Computed values

Crystal & Space group & System & Theory & Remark & Isotropic hyperfine coupling A_iso of the ⁷³Ge nucleus [MHz] & Uniaxial part (A∥ − A_iso)/2 of the Ge-73 hyperfine tensor [MHz] \\
\hline
diamond-cubic Ge & Fd-3m & C on Ge's site next to S on Ge's site, at the measured lattice, charge +1, spin 1/2, about C3v symmetry, nucleus: Ge with 4 Ge at 2.45 Å, 7.49 Å from the atom with the most spin, mean of 3 alike & PBEsol on HSE06 geometries & the isotropic part lacks core polarization & -1.28 & -0.47 \\
zinc-blende Si0.5Ge0.5 & - & Ir_Si center, an ordered alloy, charge 0, spin 1/2, about C3v symmetry, nucleus: Ge with 4 Si at 2.40 to 2.41 Å, 6.13 Å from the atom with the most spin, mean of 3 alike & DD-PBE0 on HSE06 geometries & the isotropic part lacks core polarization & -8.85 & -0.92 \\